Task: estimate the r2SCAN+rVV10 result for BaMn<sub>4</sub>Sb<sub>12</sub> (Im-3, cubic).
Answer: modulus of elasticity in shear 31.3 GPa, Young's modulus (Y) 75.6 GPa, Poisson's ratio (μ) 0.21, theoretical density 6.84 g cm⁻³, bulk modulus of elasticity 43.0 GPa and universal elastic anisotropy index 0.18

Task: estimate the DFT-r2SCAN result for La<sub>2</sub>VIr<sub>4</sub>Si<sub>3</sub> (P-4m2, tetragonal).
Answer: shortest Ir–Si bond length 2.44 Å, shortest V–Ir bond length 2.48 Å and shortest La–Ir bond length 3.18 Å

Q: What does DFT-r2SCAN give for AgTeSeO<sub>6</sub> (P-31c, trigonal)?
A: The EFG tensor eigenvalue V<sub>zz</sub> for Ag is -3.45 ×10²¹ V/m², the η<sub>Q</sub>(Ag) is 0.00, the EFG tensor eigenvalue V<sub>zz</sub> for Te is 4.45 ×10²¹ V/m², the η<sub>Q</sub>(Te) is 0.00, the EFG tensor eigenvalue V<sub>zz</sub> for Se is 0.89 ×10²¹ V/m² and the η<sub>Q</sub>(Se) is 0.00.

Q: What does r2SCAN+U give for LaCrO3 (R-3c)?
A: The total magnetic moment per atom is 0.00 μB/atom.